vdW-DF run on tetragonal GaPt4Sc5 [P4/mmm, tetragonal] (remark: doubtful) finished: electronic DOS in a window of about ±0.2 eV centered on the Fermi energy = 0.606 states/eV per atom
PBEsol run on trigonal Pt2RuTiSi5 [P3m1, trigonal] finished: electronic DOS in a window of about ±0.2 eV centered on the Fermi energy = 0.360 states/eV per atom
PBEsol run on Ta4IrZn3 [Pmmm] finished: electronic DOS in a window of about ±0.2 eV centered on the Fermi energy = 0.514 states/eV per atom
SG4 run on Lu2NiGa [P4/mmm] finished: electronic DOS in a window of about ±0.2 eV centered on the Fermi energy = 0.531 states/eV per atom, average band velocity magnitude at EF = 4.443 10⁵ m/s
LDA run on CaPtPd2 [P4/mmm] finished: electronic DOS in a window of about ±0.2 eV centered on the Fermi energy = 0.924 states/eV per atom, average band velocity magnitude at EF = 3.329 10⁵ m/s
HSE06 run on Cu3Au-type SnNi3, (001) in-plane biaxial strain of -0.5% (remark: doubtful: the average over energy may be far from the value at the Fermi level itself, and can even change the other way) finished: electronic DOS in a window of about ±0.2 eV centered on the Fermi energy = 0.330 states/eV per atom
TPSS run on tetragonal GaSc3 [I4/mmm, tetragonal] finished: electronic DOS in a window of about ±0.2 eV centered on the Fermi energy = 1.076 states/eV per atom, average band velocity magnitude at EF = 1.685 10⁵ m/s
LDA run on Sc5In4Ge [P4/mmm], +3% biaxial strain in the (110) plane finished: electronic DOS in a window of about ±0.2 eV centered on the Fermi energy = 1.147 states/eV per atom
r²SCAN run on trigonal Ag4Au5Sb [P3m1, trigonal], under an applied pressure of 8 GPa finished: electronic DOS in a window of about ±0.2 eV centered on the Fermi energy = 0.244 states/eV per atom
r²SCAN run on rhombohedral Hg2Cd2KSb3 [R-3m, rhombohedral] finished: electronic DOS in a window of about ±0.2 eV centered on the Fermi energy = 0.041 states/eV per atom
LDA run on RuNi3SiGe [P-6m2] finished: electronic DOS in a window of about ±0.2 eV centered on the Fermi energy = 0.591 states/eV per atom
vdW-DF3-opt2 run on tetragonal Hg2Au5Mg [I4/mmm, tetragonal] finished: electronic DOS in a window of about ±0.2 eV centered on the Fermi energy = 0.314 states/eV per atom